| crystal | space group | system | functional | remark | result |
|---|---|---|---|---|---|
| fully strained (unrelaxed in-plane) epitaxial Ru layer on Re(0001) | - | 2 monolayers | r2SCAN+rVV10 | - | WF 5.03 eV; min. distance, first deposited layer to substrate rhenium atoms 2.66 Å; mean Bader charge per first-layer atom -0.02 e; absolute Hirshfeld spin moment per atom of the top layer 0.00 μ_B; d-band center of the top layer relative to the Fermi level -1.46 eV |
| Co | P63/mmc | free-standing 0.49 nm thick (11-20) film, 4 atomic layers | GGA-PBEsol | this method missed its lab check on elements' work functions | work function Φ 4.58 eV |
| TiSi2 | Fddd | free-standing 1.24 nm thick (010) film, with a the shortest axis and c the longest, 18 atomic layers, both faces Si-terminated and cut 0.72 Å above the next Ti layer | r²SCAN | this method missed its lab check on elements' work functions | work function Φ 4.52 eV |
| SiH3 adlayer on the Si-terminated ZrSi2(021) surface (c < a < b) | - | 0.92 nm² cell | rev-vdW-DF2 | - | Φ at 4.4 adsorbates per nm² 4.23 eV; q_Bader per adsorbate (average, 4.4 nm⁻²) -0.19 e; Φ at 5.5 adsorbates per nm² 4.16 eV; q_Bader per adsorbate (average, 5.5 nm⁻²) -0.21 e; Φ at 6.6 adsorbates per nm² 4.03 eV; q_Bader per adsorbate (average, 6.6 nm⁻²) -0.24 e |
| RhAl | Pm-3m | free-standing (110) slab, 4 nm thick,, 19 atomic layers | PBEsol on rescaled r2SCAN geometries | this method missed its lab check on elements' work functions | work function Φ 4.98 eV |
| NiSi | Pnma | free-standing 1.65 nm diameter [010] nanowire, 60 atoms per repeat, as Ni30Si30 | r²SCAN | this method missed its lab check on elements' work functions; partly reconstructed from the ideal cut | work function Φ 4.62 eV |
| TiAl | P4/mmm | unsupported Ø 0.78 nm nanowire with [001] axial orientation, made, indices of the four-atom cell, 12 atoms per repeat, as Al6Ti6 | RPBE on rescaled r2SCAN geometries | this method missed its lab check on elements' work functions | work function Φ 3.33 eV |
| RuAl | Pm-3m | free-standing (110) slab, 2.95 nm thick,, 14 atomic layers | r²SCAN | this method missed its lab check on elements' work functions; magnetic here, unlike the bulk, perhaps spuriously | work function Φ 4.81 eV |
| NiSi2 | Fm-3m | free-standing 0.31 nm thick (111) film, 3 atomic layers, both faces Si-terminated and cut 0.78 Å above the next Ni layer | RPBE on rescaled r2SCAN geometries | this method missed its lab check on elements' work functions | work function Φ 4.34 eV |
| pseudomorphic Pd on Ir(100) | - | 3 monolayers | r2SCAN+rVV10 | - | WF 5.20 eV; min. distance, first deposited layer to substrate iridium atoms 2.73 Å; mean Bader charge per first-layer atom 0.01 e; absolute Hirshfeld spin moment per atom of the top layer 0.00 μ_B; d-band center of the top layer relative to the Fermi level -1.73 eV |
| fully strained (unrelaxed in-plane) epitaxial Ru layer on Rh(110) | - | 1 monolayer | r2SCAN+rVV10 | the slab's magnetism may be an artefact | WF 4.48 eV; min. distance, first deposited layer to substrate rhodium atoms 2.54 Å; mean Bader charge per first-layer atom 0.12 e; absolute Hirshfeld spin moment per atom of the top layer 0.82 μ_B; d-band center of the top layer relative to the Fermi level -1.53 eV |
| an adlayer of HCOO on Ru(10-15) | - | 1.35 nm² cell | rev-vdW-DF2 | - | Φ at 0.7 adsorbates per nm² 4.72 eV; q_Bader per adsorbate (average, 0.7 nm⁻²) -0.59 e; Φ at 3.0 adsorbates per nm² 4.33 eV; q_Bader per adsorbate (average, 3.0 nm⁻²) -0.57 e; Φ at 4.4 adsorbates per nm² 4.17 eV; q_Bader per adsorbate (average, 4.4 nm⁻²) -0.57 e |
| atomic N adlayer on Si-terminated CoSi2(111) | - | 1.12 nm² cell | rev-vdW-DF2 | - | Φ at 0.9 adsorbates per nm² 4.97 eV; q_Bader per adsorbate (average, 0.9 nm⁻²) -1.86 e |
| Cu | Fm-3m | free-standing 1.07 nm thick (100) film, 6 atomic layers, with 7.8 F atoms/nm² adsorbed in an ordered layer on the top face | RPBE on rescaled r2SCAN geometries | this method missed its lab check on elements' work functions | (Φ_top + Φ_bottom)/2 5.41 eV |
| an adlayer of C2H5 on Al-terminated θ-CuAl2(001) | - | 1.46 nm² cell | rev-vdW-DF2 | the surface itself rearranges | Φ at 6.2 adsorbates per nm² 4.26 eV; q_Bader per adsorbate (average, 6.2 nm⁻²) -0.68 e; Φ at 8.2 adsorbates per nm² 4.22 eV; q_Bader per adsorbate (average, 8.2 nm⁻²) -0.68 e; Φ at 8.9 adsorbates per nm² 4.14 eV; q_Bader per adsorbate (average, 8.9 nm⁻²) -0.68 e |
| an adlayer of Cp on Co/Si-terminated CoSi(100) | - | 1.56 nm² cell | rev-vdW-DF2 | - | Φ at 0.6 adsorbates per nm² 4.55 eV; q_Bader per adsorbate (average, 0.6 nm⁻²) -0.57 e; Φ at 1.3 adsorbates per nm² 4.42 eV; q_Bader per adsorbate (average, 1.3 nm⁻²) -0.59 e; Φ at 1.9 adsorbates per nm² 4.33 eV; q_Bader per adsorbate (average, 1.9 nm⁻²) -0.62 e |
| Al3Sc | Pm-3m | free-standing (100) slab, 1.02 nm thick,, 5 atomic layers, both faces Al-terminated, with 6 H atoms/nm² adsorbed in an ordered layer on the top face | PBEsol on rescaled r2SCAN geometries | this method missed its lab check on elements' work functions | (Φ_top + Φ_bottom)/2 4.23 eV |
| CHC adsorbed on Mo(111) | - | 1.2 nm² cell | rev-vdW-DF2 | - | Φ at 5.8 adsorbates per nm² 4.13 eV; q_Bader per adsorbate (average, 5.8 nm⁻²) -1.52 e; Φ at 6.7 adsorbates per nm² 4.08 eV; q_Bader per adsorbate (average, 6.7 nm⁻²) -1.41 e; Φ at 7.5 adsorbates per nm² 4.07 eV; q_Bader per adsorbate (average, 7.5 nm⁻²) -1.33 e |
| CH2CHCHCH2 adsorbed on Ir(211) | - | 1.09 nm² cell | rev-vdW-DF2 | a forced packing, past saturation | Φ at 4.6 adsorbates per nm² 4.10 eV; q_Bader per adsorbate (average, 4.6 nm⁻²) -0.26 e; Φ at 5.5 adsorbates per nm² 3.85 eV; q_Bader per adsorbate (average, 5.5 nm⁻²) -0.23 e |
| adlayer of NH on the Al-terminated (100) surface of NiAl | - | 1.0 nm² cell | rev-vdW-DF2 | the surface itself rearranges; lies above a mixture of thinner and denser layers in rev-vdW-DF2; may be far too high, as forms that rebuild the surface were set aside | Φ at 10.0 adsorbates per nm² 2.63 eV; q_Bader per adsorbate (average, 10.0 nm⁻²) -1.63 e |
| Os | P6_3/mmc | unsupported Ø 0.96 nm nanowire with [2-1-10] axial orientation, made, 14 atoms per repeat | PBEsol on rescaled r2SCAN geometries | this method missed its lab check on elements' work functions | work function Φ 5.05 eV |
| RhSi | Pnma | free-standing 0.58 nm diameter [010] nanowire, 6 atoms per repeat, as Rh3Si3 | r²SCAN | this method missed its lab check on elements' work functions | work function Φ 4.27 eV |
| single niobium atom on free-standing graphene with a four-atom vacancy centred on one C with its three neighbours, its 6 edge atoms each bonded to one H | - | where it lands, in a periodic sheet of 74 atoms | r2SCAN+rVV10 | - | work function on the side with the atom 3.92 eV |
| fully strained (unrelaxed in-plane) epitaxial Ni layer on Ru(0001) | - | 3 monolayers | r2SCAN+rVV10 | - | WF 4.45 eV; min. distance, first deposited layer to substrate ruthenium atoms 2.56 Å; mean Bader charge per first-layer atom 0.00 e; absolute Hirshfeld spin moment per atom of the top layer 0.89 μ_B; d-band center of the top layer relative to the Fermi level -1.63 eV |
| one Co atom on free-standing pristine monolayer 1T-TiS2 | - | where it lands, in a periodic sheet of 48 atoms | r2SCAN+rVV10 | - | work function on the side with the atom 5.44 eV |
| fully strained (unrelaxed in-plane) epitaxial Ni layer on Pd(111) | - | 3 monolayers | r2SCAN+rVV10 | the program warned about an electronic state; the slab's magnetism may be an artefact | WF 4.37 eV; min. distance, first deposited layer to substrate palladium atoms 2.57 Å; mean Bader charge per first-layer atom 0.19 e; absolute Hirshfeld spin moment per atom of the top layer 0.98 μ_B; d-band center of the top layer relative to the Fermi level -1.77 eV |
| initially bare Al(100), after adsorbing 18.9 H per nm² | - | 1.27 nm² cell | rev-vdW-DF2//r2SCAN+rVV10 | r2SCAN+rVV10 missed its lab check on level shifts | WF 4.33 eV; change in work function from the unmodified surface -0.11 eV |
| lead film strained to the in-plane lattice constant of monolayer MoS2 | - | 3 monolayers | r2SCAN+rVV10 | - | WF 4.07 eV; min. distance, first deposited layer to substrate sulfur atoms 3.61 Å; mean Bader charge per first-layer atom 0.08 e; absolute Hirshfeld spin moment per atom of the top layer 0.00 μ_B |
| NbAs | I4_1md | free-standing (112) slab, 0.68 nm thick,, 6 atomic layers, unlike faces with the top one Nb-terminated | PBEsol on rescaled r2SCAN geometries | this method missed its lab check on elements' work functions | (Φ_top + Φ_bottom)/2 4.22 eV |
| layer of F adatoms on tetragonal MoSi2(110) with Mo/Si termination | - | 1.25 nm² cell | rev-vdW-DF2 | the surface itself rearranges; at best metastable in rev-vdW-DF2 | Φ at 11.2 adsorbates per nm² 6.83 eV; q_Bader per adsorbate (average, 11.2 nm⁻²) -0.77 e; Φ at 13.6 adsorbates per nm² 6.29 eV; q_Bader per adsorbate (average, 13.6 nm⁻²) -0.80 e |
| fully strained (unrelaxed in-plane) epitaxial Pt layer on Nb(110) | - | 2 monolayers | r2SCAN+rVV10 | - | WF 5.81 eV; min. distance, first deposited layer to substrate niobium atoms 2.66 Å; mean Bader charge per first-layer atom -0.47 e; absolute Hirshfeld spin moment per atom of the top layer 0.00 μ_B; d-band center of the top layer relative to the Fermi level -1.86 eV |
| atomic Cl adlayer on Si-terminated TaSi2(10-12) | - | 1.53 nm² cell | rev-vdW-DF2 | the surface itself rearranges; at best metastable in rev-vdW-DF2; may be far too high, as forms that rebuild the surface were set aside | Φ at 12.4 adsorbates per nm² 5.56 eV; q_Bader per adsorbate (average, 12.4 nm⁻²) -0.66 e |